DFT results

MACE-MPA-0+D3(BJ) (machine-learned potential) predicts that ordered Sc0.5Al0.25In0.25N in No. 25 (remark: doubtful: the cell and its end members may not have kept one structure) has a formation energy referenced to the Pmmn phases of ScInN2 and ScAlN2 of 42.90 meV per atom.